Simulation summary

Q: What does r2SCAN+rVV10 give for the etch step (*O)SiF3 + HF(g) + H2O(g) → *OH + H2O(g) + SiF4(g) (HF breaking the last Si-O back bond, with H2O as the proton's relay; once the site has reacted with 2 HF) on amorphous SiO2 with 4.1 × 10¹⁴ F atoms/cm² (initial d(Si-F) = 1.56, 1.57, 1.57 Å and d(Si-O) = 1.60 Å at the reacting Si, 1.60 Å bond broken, cell area 1.45 nm²) (remark: one patch of a glass that a learned potential made; one site of one small amorphous model; the surface is metastable, as it has a lower form)?
A: The vibrational zero-point term in the energy of co-adsorption of both unreacted molecules is 0.19 eV and the vibrational zero-point energy of the separated products relative to that of the separated reactants is 0.07 eV.

Q: What does r2SCAN+rVV10 give for the etch step (*N)2(*NH)SiF + HF(g) + NH3(g) → (*N)(*NH)SiF2 + *NH + NH3(g) (HF breaking the Si-N back bond (to *N), with NH3 as the proton's relay) on β-Si3N4(0001) with a NH2 coverage of 6.0 nm⁻² and a NH coverage of 6.0 nm⁻² (1.50 nm² slab cell) (remark: a proton is already shared or passed in the adsorbed state)?
A: The ZPE correction to ΔE_coads of both molecules before reaction is 0.16 eV.